* zinc oxide ZnO, substitutional copper on the zinc site next to a zinc-site vacancy, charge -2, spin 1/2, about Cs symmetry, nucleus: Zn with 4 O at 1.94 to 1.97 Å, 3.29 Å from the atom with the most spin: DD-PBE0 on HSE06 geometries quadrupole coupling constant of ⁶⁷Zn -1.51 MHz, Voronoi atomic spin population ρ 0.000 electrons